TlFeF6 [P-31c] was studied in r2SCAN+U, where its main component Vzz of the EFG tensor at Tl equals -3.84 ×10²¹ V/m², its electric field gradient asymmetry η at the thallium nucleus equals 0.01, its main component Vzz of the EFG tensor at Fe equals -1.13 ×10²¹ V/m², its electric field gradient asymmetry η at the iron nucleus equals 0.01, its main component Vzz of the EFG tensor at F equals 12.6 ×10²¹ V/m² and its electric field gradient asymmetry η at the fluorine nucleus equals 0.29. monoclinic Cs3Pu2HfTe6 [C2/m, No. 12] was studied in r2SCAN+rVV10, where its main component Vzz of the EFG tensor at Hf equals -2.65 ×10²¹ V/m², its electric field gradient asymmetry η at the hafnium nucleus equals 0.42, its Hf quadrupolar coupling constant CQ (absolute value) equals 216 MHz and its highest zero-field quadrupole resonance frequency of the Hf nuclei equals 45.5 MHz. orthorhombic Ce3Pb5Sn2 [Cmmm, No. 65] was studied in r²SCAN, where its main component Vzz of the EFG tensor at Sn equals -19.7 ×10²¹ V/m² and its electric field gradient asymmetry η at the tin nucleus equals 0.69. tetragonal BaFeRuAs2 [I-4m2, No. 119] was studied in r²SCAN, where its main component Vzz of the EFG tensor at Ru equals 1.49 ×10²¹ V/m², its electric field gradient asymmetry η at the ruthenium nucleus equals 0.03, its Ru quadrupolar coupling constant CQ (absolute value) equals 16.5 MHz, its highest zero-field quadrupole resonance frequency of the Ru nuclei equals 4.96 MHz, its main component Vzz of the EFG tensor at As equals 1.39 ×10²¹ V/m² and its electric field gradient asymmetry η at the arsenic nucleus equals 0.95.